DD-PBE0 run on V_O defect in amorphous In-Si oxide, In/Si = 14/1 (remark: a learned potential made the glass; not checked against measurements; leaves out sites that trap nothing; some of its traps are shallow in r2SCAN, and may ionise in a larger cell) finished: standard deviation over sites of the transition level (+2/0) = 0.48 eV, standard deviation over sites of the transition level (+2/0, after any downhill hop at each charge) = 0.33 eV, standard deviation over sites of the transition level (+2/0, with both charges kept at one site) = 0.31 eV
HISS run on O at an interstitial site in amorphous Ga-Zn oxide (Ga:Zn = 1:2 at. ratio) (remark: a learned potential made the glass; not checked against measurements, and a related check on crystals missed) finished: standard deviation over sites of the transition level (0/-2) = 0.20 eV, standard deviation over sites of the transition level above valence band (0/-2) = 0.20 eV
HISS run on interstitial H in amorphous In2O3 (in cells of 150 atoms) (remark: a learned potential made the glass; not checked against measurements) finished: standard deviation over sites of the transition level (+1/-1, counting only the hydride at -1) = 0.22 eV
HSE06 run on V_O defect in amorphous In-Nb oxide, In/Nb = 5/1 (remark: a learned potential made the glass; not checked against measurements; the RPA puts such levels lower in energy; single trapped electrons weren't searched, and may be lower in hybrids; at some sites another trap is over 1 eV lower) finished: standard deviation over sites of the transition level (+2/0, with both charges kept at one site) = 0.30 eV